With SCAN, we obtain for PdFe (space group Pm3̄m) (at a pressure of 7.5 GPa) a computed band gap of 0.0 eV.
With DFT-PBEsol, we obtain for PbTaSbO₆ (space group F4̄3m) a computed band gap of 2.8 eV.